Simulation summary

With HSE06 hybrid DFT, we obtain for interstitial H in a non-crystalline In-Ga-Zn mixed oxide (In:Ga:Zn = 10:1:1 by moles of metal) (177-atom sample no. 2, Fermi level at the conduction band minimum, against ½H2) (remark: a learned potential made the glass; the activation energy is too high, to judge by measurements) an E_form,min + E_mig (long-range), charge +1 of -0.07 eV.

Calculations on V_O in a-In-Ga-Zn-O (In:Ga:Zn = 1:4:1) (174-atom sample no. 3, Fermi level at the conduction band minimum, against ½O2) with HISS (remark: a learned potential made the glass; not checked against measurements) yield an E_form,min + E_mig (long-range), charge +2 of 5.49 eV.

With r2SCAN meta-GGA, we obtain for V_O in a-In-Ga-Zn-O (In:Ga:Zn = 1:2:1) (171-atom sample no. 5, Fermi level at the conduction band minimum, against ½O2) (remark: a learned potential made the glass; not checked against measurements; corrected for the glass's own relaxation) an E_form,min + E_mig (long-range), charge +2 of 4.12 eV.

Calculations on H interstitial in low-density amorphous InGaZnO4 (5.53 g/cm³) (168-atom sample no. 5, Fermi level at the conduction band minimum, against ½H2) with DD-PBE0 (remark: a learned potential made the glass; the activation energy is too high, to judge by measurements) yield an E_form,min + E_mig (long-range), charge +1 of 0.73 eV.

With HSE06 hybrid DFT, we obtain for oxygen vacancy in amorphous In–Ga–O (In:Ga = 1:2) (180-atom sample no. 1, Fermi level at the conduction band minimum, against ½O2) (remark: a learned potential made the glass; not checked against measurements; a lower path may be missing) an E_form,min + E_mig (long-range), charge +2 of 3.54 eV.

Calculations on interstitial H in amorphous In-Ga-Zn oxide (In:Ga:Zn = 3:1:1) (168-atom sample no. 4, Fermi level at the conduction band minimum, against ½H2) with DD-PBE0 (remark: a learned potential made the glass; the activation energy is too high, to judge by measurements) yield an E_form,min + E_mig (long-range), charge +1 of 0.24 eV.

With HSE06 hybrid DFT, we obtain for oxygen vacancy in amorphous Ga–Zn–O (Ga:Zn = 2:1) (168-atom sample no. 3, Fermi level at the conduction band minimum, against ½O2) (remark: a learned potential made the glass; not checked against measurements) an E_form,min + E_mig (long-range), charge +2 of 4.94 eV.

With DD-PBE0, we obtain for oxygen vacancy in amorphous In–Ga–O (In:Ga = 3:1) (180-atom sample no. 2, Fermi level at the conduction band minimum, against ½O2) (remark: a learned potential made the glass; not checked against measurements) an E_form,min + E_mig (long-range), charge +2 of 3.67 eV.

With HSE06 hybrid DFT, we obtain for H_i in a-In-Zn-O (In:Zn = 1:3) (153-atom sample no. 1, Fermi level at the conduction band minimum, against ½H2) (remark: a learned potential made the glass; the activation energy is too high, to judge by measurements) an E_form,min + E_mig (long-range), charge +1 of 0.02 eV.

With DD-PBE0, we obtain for interstitial H in a non-crystalline In-Ga-Zn mixed oxide (In:Ga:Zn = 1:3:6 by moles of metal) (mean over samples, Fermi level at the conduction band minimum, against ½H2) (remark: a learned potential made the glass; the activation energy is too high, to judge by measurements) an E_form,min + E_mig (long-range), charge +1 of 0.94 eV.

Calculations on an O vacancy in amorphous Ga-Zn oxide (Ga:Zn = 1:1) (162-atom sample no. 2, Fermi level at the conduction band minimum, against ½O2) with HSE06 hybrid DFT (remark: a learned potential made the glass; not checked against measurements; corrected for the glass's own relaxation) yield an E_form,min + E_mig (long-range), charge +2 of 4.51 eV.

With r2SCAN meta-GGA, we obtain for interstitial H in amorphous In-Ga-Zn oxide (In:Ga:Zn = 5:1:6) (162-atom sample no. 3, Fermi level at the conduction band minimum, against ½H2) (remark: a learned potential made the glass; the activation energy is too high, to judge by measurements) an E_form,min + E_mig (long-range), charge +1 of -0.26 eV.

Calculations on V_O in a-In-Ga-Zn-O (In:Ga:Zn = 4:1:1) (mean over samples, Fermi level at the conduction band minimum, against ½O2) with HISS (remark: a learned potential made the glass; not checked against measurements) yield an E_form,min + E_mig (long-range), charge +2 of 3.96 eV.

With r2SCAN meta-GGA, we obtain for oxygen vacancy in amorphous In–Ga–O (In:Ga = 2:1) (180-atom sample no. 3, Fermi level at the conduction band minimum, against ½O2) (remark: a learned potential made the glass; not checked against measurements) an E_form,min + E_mig (long-range), charge +2 of 2.27 eV.

Calculations on an O vacancy in amorphous In-Ga-Zn oxide (In:Ga:Zn = 2:1:2) (161-atom sample no. 3, Fermi level at the conduction band minimum, against ½O2) with r2SCAN meta-GGA (remark: a learned potential made the glass; not checked against measurements) yield an E_form,min + E_mig (long-range), charge +2 of 3.07 eV.

With HSE06 (relaxed in HSE06), we obtain for an O vacancy in amorphous In-Ga-Zn oxide (In:Ga:Zn = 1:1:2) (162-atom sample no. 6, Fermi level at the conduction band minimum, against ½O2) (remark: a learned potential made the glass; not checked against measurements) an E_form,min + E_mig (long-range), charge +2 of 3.85 eV.